DFT results

According to DFT-r2SCAN, amorphous indium gallium oxide (2:1 In:Ga) with one O replaced by F (O site originally coordinated by two Ga (1.92, 1.94 Å) and one In (2.06 Å), Fermi level at the CBM, referenced to ½F2 and ½O2) (remark: a learned potential made the glass; not checked against measurements; one site in one model; in a larger cell the conduction band may take its electrons) has a defect formation energy, q = -1 of 0.86 eV.
According to optB88-vdW//rev-vdW-DF2, CoCl adsorbed on CoSi(100) exposing both Co and Si atoms (remark: the same calculation in rev-vdW-DF2 missed its lab check) has a formation energy, ΔE_form, using solid Co, HCl gas and H2 gas as references of -0.91 eV.
According to optB88-vdW//rev-vdW-DF2, CH2CNHCH2 adsorbed on the Ni(111) surface (remark: the same calculation in rev-vdW-DF2 missed its lab check) has a formation energy referenced to gas-phase CH4, NH3 and H2 of 3.21 eV.
At the r2SCAN+rVV10//rev-vdW-DF2 level, adsorbed TiI2 on Si-terminated C54-TiSi2(111) (remark: the same calculation in rev-vdW-DF2 missed its lab check) shows a formation energy, ΔE_form, using solid Ti, HI gas and H2 gas as references of -4.08 eV.
According to DFT-HSE06, interstitial O near the interface of amorphous HfO2 on amorphous SiO2 (1.8 Å into the amorphous HfO2 from interface 2, bonded to 4 Hf at charge +2, bonded to 2 Hf + 1 Si at charge -2, Fermi level at the VBM of amorphous HfO2, against O2 molecules) (remark: one site in one model; includes a wider rearrangement of the stack; the defect moves or rebonds away from this site; not converged with the cell's size; not checked against measurements) has a formation energy (q = +2) of -1.88 eV, a formation energy (q = +1) of -0.22 eV, a formation energy (q = 0) of 0.74 eV and a formation energy (q = -1) of 2.84 eV.
At the DD-PBE0 level, O interstitial in amorphous InGaZnO4 (at a site where it rests at charge 0 as a peroxide ion, with O bonded to Ga at 1.86 Å, Ga at 2.25 Å, and O bonded to Zn at 1.92 Å, Fermi level at the conduction band minimum, against ½O2) (remark: a learned potential made the glass; not checked against measurements, and a related check on crystals missed; a single hole may be bound too weakly; one site in one model; includes a lasting rearrangement of the glass) shows a defect formation energy, q = -1 of -0.59 eV.
At the optB88-vdW//rev-vdW-DF2 level, CHOH adsorbed on Al3Sc(111) exposing both Al and Sc atoms (remark: the same calculation in rev-vdW-DF2 missed its lab check) shows a formation energy referenced to gas-phase CH4, H2O and H2 of 1.10 eV.
At the optB88-vdW//rev-vdW-DF2 level, CH3CC adsorbed on W(110) (remark: the same calculation in rev-vdW-DF2 missed its lab check) shows a ΔE_form (ref. CH4(g) and H2(g)) of 1.23 eV.
At the DFT-HSE06 level, interstitial O in amorphous Ga-Zn oxide (Ga:Zn = 2:1) (at a site where it rests at charge 0 as a peroxide ion, with O bonded to Ga at 2.06 Å, Ga at 2.22 Å, and O bonded to Ga at 1.95 Å, Ga at 2.08 Å, Fermi level at the conduction band minimum, against ½O2) (remark: a learned potential made the glass; not checked against measurements, and a related check on crystals missed; a single hole may be bound too weakly; one site in one model) shows a defect formation energy, q = -1 of 0.03 eV.
At the DFT-HSE06 level, N on O's site in amorphous In-Ga-Zn oxide (In:Ga:Zn = 3:1:2) (at an O site originally bonded to Zn at 1.93 Å, In at 2.17 Å, Zn at 2.22 Å, In at 2.26 Å, Fermi level at the conduction band minimum, against ½N2 and ½O2) (remark: a learned potential made the glass; not checked against measurements, and a related check on crystals missed; one site in one model) shows a defect formation energy, q = +1 of 5.28 eV and a defect formation energy, q = -1 of 4.41 eV.
According to RPBE//rev-vdW-DF2, SiIOH adsorbed on the Si-terminated (112) surface of tetragonal WSi2 (remark: the same calculation in rev-vdW-DF2 missed its lab check) has a formation energy referenced to gas-phase H2O, SiH4, HI and H2 of -1.50 eV.
According to rev-vdW-DF2, H* on Ru(0001) with 2.0 pre-adsorbed CH2CHCHCH2* per nm² (lateral cell area: 1.02 nm²) (remark: this method missed its lab check on clean surfaces) has a formation energy with H2(g) as the reference state of -0.56 eV and a ΔE_ads relative to the clean surface (positive = weaker adsorption) of 0.06 eV.
At the r2SCAN+rVV10//rev-vdW-DF2 level, SiH3 adsorbed on tetragonal MoSi2(110) with mixed Mo/Si termination (remark: the same calculation in rev-vdW-DF2 missed its lab check) shows a ΔE_form (ref. SiH4(g) and H2(g)) of -1.04 eV.
According to RPBE//rev-vdW-DF2, CCO adsorbed on the Rh(211) surface (remark: the same calculation in rev-vdW-DF2 missed its lab check) has a formation energy referenced to gas-phase CH4, H2O and H2 of 3.30 eV.
At the RPBE//rev-vdW-DF2 level, AlO adsorbed on the Mo(110) surface (remark: the same calculation in rev-vdW-DF2 missed its lab check) shows a formation energy, ΔE_form, using solid Al, H2O gas and H2 gas as references of -1.41 eV.
At the r2SCAN+rVV10//rev-vdW-DF2 level, atomic H adsorbed on Al-terminated θ-CuAl2(001) precovered with 4.1 CH3 per nm² (lateral cell area: 1.46 nm²) (remark: the same calculation in rev-vdW-DF2 missed its lab check on clean surfaces; the surface itself rearranges) shows a formation energy with H2(g) as the reference state of -0.32 eV and a ΔE_ads relative to the clean surface (positive = weaker adsorption) of -0.25 eV.
At the optB88-vdW//rev-vdW-DF2 level, Co(CH3C(O)CHC(CH2)O) adsorbed on Si-terminated CoSi2(111) (remark: the same calculation in rev-vdW-DF2 missed its lab check) shows an energy of formation from Co(s), CH4(g), H2O(g) and H2(g) of 4.21 eV.
At the RPBE//rev-vdW-DF2 level, CH3CH2C* on ScSi(010) (Sc/Si termination, cell with c < a < b) (remark: the same calculation in rev-vdW-DF2 missed its lab check; the program warned about an electronic state) shows a ΔE_form (ref. CH4(g) and H2(g)) of 3.54 eV.
At the DFT-HSE06 level, a single Si vacancy in the near-interface region of Si3N4 on (001)-oriented Si (1.1 Å into the Si from interface 2, at a site bonded to 2 N + 2 Si, Fermi level at the VBM of Si, against Si) (remark: one site in one model; includes a wider rearrangement of the stack; not checked against measurements) shows a formation energy (q = +2) of 1.44 eV, a formation energy (q = 0) of 2.88 eV, a formation energy (q = -1) of 3.40 eV and a formation energy (q = -2) of 4.27 eV.
According to RPBE//rev-vdW-DF2, CCHCHCHC adsorbed on Al/Co-terminated CoAl(110) (remark: the same calculation in rev-vdW-DF2 missed its lab check) has a ΔE_form (ref. CH4(g) and H2(g)) of 6.06 eV.
According to optB86b-vdW on r2SCAN geometries, a neutral Ta vacancy in Ta2C [P-3m1] (remark: not checked against measurements) has an E_form vs. elemental bulk Ta of 5.49 eV.
According to rev-vdW-DF2, Mo(HCl)(NH)Cl(ads) on β-Mo2N(001) (Mo/N-term.) (remark: this method missed its lab check; some starts fell apart, so it may be short-lived) has an energy of formation from Mo(s), HCl(g), NH3(g) and H2(g) of -2.11 eV.
At the RPBE//rev-vdW-DF2 level, Ir(MeCp) adsorbed on Ir(111) (remark: the same calculation in rev-vdW-DF2 missed its lab check) shows a formation energy, ΔE_form, using solid Ir, CH4 gas and H2 gas as references of 6.71 eV.
At the DFT-r2SCAN level, Cl on O's site in amorphous In-Zn oxide (In:Zn = 5:1) (at an O site originally bonded to In at 2.04 Å, In at 2.11 Å, In at 2.15 Å, Fermi level at the conduction band minimum, against ½Cl2 and ½O2) (remark: a learned potential made the glass; not checked against measurements; one site in one model) shows a defect formation energy, q = +1 of 0.72 eV.
At the optB88-vdW//rev-vdW-DF2 level, SiC adsorbed on Si-terminated NiSi2(111) (remark: the same calculation in rev-vdW-DF2 missed its lab check) shows a formation energy referenced to gas-phase CH4, SiH4 and H2 of 2.87 eV.
According to DD-PBE0, an interstitial O2 molecule in a-InZnO with In:Zn = 1:5 (adjacent to a void, where the 0 charge state is a spin-triplet O2 molecule with one O coordinated to no cation and the other to Zn at 2.34 Å, Fermi energy at the conduction band edge, with respect to gaseous O2) (remark: a learned potential made the glass; not checked against measurements, and a related check on crystals missed; without dispersion; one site in one model; includes a lasting rearrangement of the glass) has a defect formation energy, q = 0 of 1.38 eV, a defect formation energy, q = -1 of -0.05 eV and a defect formation energy, q = -2 of 0.06 eV.
According to DFT-r2SCAN, an O vacancy near the interface of amorphous SiO2 on amorphous InGaZnO4 (0.7 Å into the amorphous InGaZnO4 from interface 2, at a site bonded to 1 In + 1 Si + 1 Zn, Fermi level at the VBM of amorphous InGaZnO4, against O2 molecules) (remark: one site in one model; not checked against measurements) has a formation energy (q = +1) of 4.20 eV and a formation energy (q = 0) of 4.99 eV.
At the RPBE on r2SCAN geometries level, a vacancy of Nb in amorphous NbN (mean over sites) (remark: not checked against measurements; a learned potential made the glass; sites were chosen for an easy hop of the host's atom) shows an energy to form the vacancy, with the removed Nb atom placed in bulk Nb of 1.00 eV.
At the optB88-vdW//rev-vdW-DF2 level, CHC adsorbed on RhAl(110) exposing both Al and Rh atoms (remark: the same calculation in rev-vdW-DF2 missed its lab check) shows a ΔE_form (ref. CH4(g) and H2(g)) of 3.10 eV.
At the rev-vdW-DF2 level, TaCpN adsorbed on N-terminated ε-TaN(10-11) (remark: this method missed its lab check) shows an energy of formation from Ta(s), CH4(g), NH3(g) and H2(g) of 2.52 eV.
At the r2SCAN+rVV10//rev-vdW-DF2 level, TiCp(NH)Cl adsorbed on N/Ti-terminated TiN(100) (remark: the same calculation in rev-vdW-DF2 missed its lab check) shows a formation energy (reference states: Ti(s), CH4(g), HCl(g), NH3(g), H2(g)) of 1.26 eV.
At the HSE06 (relaxed in HSE06) level, interstitial O in amorphous In-Ga-Zn oxide (In:Ga:Zn = 1:1:2) (at a site where it rests at charge 0 as a peroxide ion, with O bonded to Ga at 1.89 Å, Ga at 1.97 Å, and O bonded to Zn at 2.10 Å, In at 2.14 Å, Fermi level at the conduction band minimum, against ½O2) (remark: a learned potential made the glass; not checked against measurements, and a related check on crystals missed; one site in one model) shows a defect formation energy, q = 0 of 1.05 eV and a defect formation energy, q = -1 of 0.28 eV.